[DFT-HSE06] Ni3Pd2PtCo4 (space group P4mm), at 10 GPa: calculated Eg = 0.00 eV